MoPd2Pt (I4/mmm) was studied in r2SCAN meta-GGA, where its G equals 105 GPa, its E equals 276 GPa, its Poisson's ratio σ equals 0.32, its calculated density equals 14 g cm⁻³, its modulus of hydrostatic compression equals 249 GPa and its universal elastic anisotropy index equals 0.59.